crystal & symmetry & case & theory & result \\
\hline
Rb3RhO4 & I4/mmm & -3% uniaxial strain along [100] & DFT-PBEsol & net magnetic moment μ 0.25 μ_B/atom \\
tetragonal IrPd$_8$ & I4/mmm & - & DFT-PBEsol & density of states within about 0.2 eV of the Fermi energy 2.013 states/eV per atom \\